Calculations on a C atom (in C5H2F6O2; bonded to H and 2 C) of reacted hexafluoroacetylacetone (enol) (turned into C6H5F6O2 (with CH3 from the slab, on Si)) on a-SiO2 (4.1 Si-CH3/nm²) (0.69 nm⁻² coverage) with r2SCAN ΔSCF on r2SCAN+rVV10 geometries (remark: not checked against measurements; one small patch, and a learned potential made the glass; other products may be lower) yield a C 1s core-level shift relative to C bonded to H and 2 C in gas-phase Hhfac of -1.90 eV, an initial-state part of the C 1s shift (relative to C bonded to H and 2 C in gaseous Hhfac) of -0.94 eV and a final-state (screening) part of the C 1s shift (relative to C bonded to H and 2 C in gaseous Hhfac) of -0.96 eV.